DFT results

When GaSb (F-43m, cubic) (stretched along [110], otherwise unconstrained) is calculated with r2SCAN, the minimum Ga–Sb distance at maximum stress among atoms that are neighbors in the unstrained crystal is 2.65 Å and the max. Ga-Sb interatomic distance at max. stress (zero-strain neighbor list) is 2.90 Å.